1. Ru(0001), with a full layer of H in fcc hollows, surface Ru atom (bonded to 3 H and 9 Ru, and to Cl of the adsorbate; 0.1 Å above the adsorbate-free surface's top heavy atom) beside reacted Cl2 (split into 2 × Cl (on Ru)), coverage 0.99 per nm²: r²SCAN on r²SCAN+rVV10 geometries (remark: other products may be lower) ground-state Bader charge of Ru 0.32 e, atoms-in-molecules (AIM) charge on Ru with the core vacancy present and its charge counted -0.01 e